First-principles data

When vanadium (V, which isn't a vacancy) on In's site in bixbyite In2O3 (space group Ia-3) (charge 0, spin 1, on the In site with 6 O at a mean 2.19 Å, about C2 symmetry, nucleus: V with 6 O at 2.02 to 2.15 Å, part of the defect and with the most spin) is calculated with DD-PBE0 on HSE06 geometries (remark: transition-metal guests' couplings missed their lab check; the orbital term is left out, and may be large), the isotropic ⁵¹V hyperfine coupling constant is -130 MHz and the ⁵¹V anisotropic hyperfine coupling constant b (A$_∥$ = A$_{iso}$ + 2b) is 20.0 MHz.
When the complex formed by chlorine on the carbon site and vanadium on the silicon site in 4H-silicon carbide (4H polytype, charge 0, spin 1, on the quasi-cubic site of C and the quasi-cubic site of Si, about Cs symmetry, nucleus: V with 4 C at 1.98 to 2.46 Å and 1 Cl at 2.35 Å, part of the defect and with the most spin) is calculated with DD-PBE0 on HSE06 geometries (remark: transition-metal guests' couplings missed their lab check; the orbital term is left out, and may be large), the isotropic ⁵¹V hyperfine coupling constant is -99.4 MHz and the ⁵¹V anisotropic hyperfine coupling constant b (A$_∥$ = A$_{iso}$ + 2b) is 39.9 MHz.